DFT results

[r2SCAN] Al3PtY2 [P6_3/mmc]: average Bader volume per Y atom = 16.2 Å³, average Bader volume per Pt atom = 34.1 Å³, average Bader volume per Al atom = 16.4 Å³
[r²SCAN+rVV10] Cl2Cs2F2Hg [I4/mmm]: CBM effective mass = 0.58 m_0
[r²SCAN+rVV10 shifted to the HSE06 gap] Cs2Hg3I8·H2O [Cm]: static refractive index n(0) = 2.12, electronic part of the relative permittivity (ε_el) = 4.49, n at 589 nm = 2.28, birefringence in the long-wavelength limit = 0.134, Δn(589 nm) = 0.171, photon energy hν at the 1 per micron onset of direct absorption = 2.61 eV
[r2SCAN] FePdRh2 [R-3m]: absorptive part of the interband relative permittivity at 3 eV = 14, absorptive part of the interband relative permittivity at 5 eV = 5.3
[r2SCAN] Pt8Ti [I4/mmm]: smallest platinum–platinum separation d_min = 2.70 Å, shortest Ti–Pt bond length = 2.74 Å
[r2SCAN] NbNi4In [Cmcm]: per-atom electron population of the occupied In(5p) states = 2.3, occupied In 5p band centre relative to E_F = -3.56 eV
[r²SCAN + spin-orbit coupling] C9H17NO3 [P-1]: hole-band spin splitting = 0.00 meV, k-linear spin-splitting coefficient of the valence band = 0.00 eV Å, conduction-band spin splitting = 0.00 meV, spin-splitting strength α in the conduction band = 0.00 eV Å
[r²SCAN+rVV10] Mo2S4Te2W [P3m1]: plasma frequency = 0.51 eV, root-mean-square Fermi velocity = 1.80 ×10⁵ m/s, figure of merit ρ_0λ = 374 ×10⁻¹⁶ Ω m², ω_p,min = 0.00 eV, largest principal value of ω_p = 0.63 eV, resistivity–mean free path product along the best axis = 249 ×10⁻¹⁶ Ω m²
[r²SCAN+rVV10] BaMgS3Sr [Pnma]: CBM effective mass = 0.48 m_0
[r2SCAN] Ba2O2Se2Sn [I4/mmm]: m*_DOS (electrons) = 0.24 m_0, CB effective density of states at 300 K = 2.9e+18 per cm³, E_CB2 − E_CB1 = 3.21 eV, hole effective mass m_p* = 0.88 m_0, m_dh* = 2.0 m_0, VB effective density of states at 300 K = 7.2e+19 per cm³
[r2SCAN] ScSi [Cmcm]: average Bader volume per Sc atom = 11.9 Å³, average Bader volume per Si atom = 24.4 Å³
[r²SCAN+U shifted to the HSE06 gap] CdCoO6Pu [P-31c]: calculated blueshift of the absorption onset from the bandgap = 0.13 eV, photon energy hν at the 10 per micron onset of direct absorption = 2.79 eV, linear absorption coefficient (direct transitions, 589 nm) = 0.00 per μm, ideal solar cell efficiency η (thickness L = 0.5 μm, direct absorption) = 11.4 %